With LAK, we obtain for ZrNbN₂ (P4/mmm, #123) (remark: doubtful: the pseudopotential, basis or grid may have caused an error) a V/N of 11.9 Å3/atom.
Calculations on Ti₃Mg₂ (R3̄m, #166) with GGA-PBEsol yield a V/N of 18.3 Å3/atom.
Calculations on NaZnP (P6₃/mmc, #194) with HSE yield a V/N of 20.3 Å3/atom.
Calculations on Co4NiPtGa6 (I4/mmm) with vdW-DF3-opt2 yield a V/N of 12.3 Å3/atom.